An O atom (of a hydroxyl; neighbours Ga at 1.91 Å (which has 5 O), Ga at 2.07 Å (5 O), In at 2.31 Å (6 O); H at 1.003 Å; 1.0 Å from the defect) at interstitial H (charge +1; as a hydroxyl; nearest metals Ga at 2.3 Å, Ga at 2.5 Å, Ga at 2.6 Å, In at 2.8 Å and In at 2.9 Å) in amorphous InGaO_x (In/Ga = 1/2) (convolved with a 1 eV broadening function, energies calibrated on the observed peak of ZnO) was studied in LAK with a full core hole on r2SCAN geometries (remark: such values missed their lab check; a learned potential made the glass), where its rising-edge energy at 0.25 Mb in the O K-edge absorption spectrum equals 534.65 eV, its spectral centroid Ec of the oxygen K-edge absorption in the range 528 to 548 eV equals 539.82 eV, its O K-edge XAS peak position (1st of 2 peaks) equals 538.2 eV and its photon energy of O K-edge absorption peak 2 of 2 equals 540.0 eV.

A Cl atom (bonded to Ir of the surface) of reacted MoCl5 (split into Cl4Mo (on Ir and O) and Cl (on Ir)) on Ir(111), with a quarter layer of O in fcc hollows (2×2) (coverage 0.98 per nm²) was studied in RPBE ΔSCF on r2SCAN+rVV10 geometries (remark: its lab check passed, but had no case like this; other products may be lower), where its Cl 2p3/2 binding energy (referenced to the Fermi level, calibrated to one measured line) equals 196.93 eV.

Within r2SCAN-D4/SMD//B3LYP-D4, the nucleophilic cleavage by F⁻ of the Si–N bond in the Si(NH2)3-NH2 cluster model of Si3N4 in aqueous media (plus 2 explicit H2O, etchant conc. 1 M, proceeding associatively) (remark: this method missed its lab check) is found to have a Gibbs energy ΔG of the post-reactive complex relative to the reactants at infinite separation (25 °C) of -8.4 kJ mol⁻¹.

The reaction NH3 → NH2* + H* (dissociative adsorption) on W(110) clean surface (slab model with a 1.13 nm² lateral cell) was studied in transition-state theory on rev-vdW-DF2//r2SCAN+rVV10 (remark: r2SCAN+rVV10 missed its lab check on barriers), where its log₁₀ of the first-order rate constant for reaction from the adsorbed state, in s⁻¹, at 100 °C equals 2.7, its log₁₀ of the first-order rate constant for reaction from the adsorbed state, in s⁻¹, at 200 °C equals 4.7, its log₁₀ of the first-order rate constant for reaction from the adsorbed state, in s⁻¹, at 300 °C equals 6.0 and its log₁₀ of the first-order rate constant for reaction from the adsorbed state, in s⁻¹, at 400 °C equals 6.9.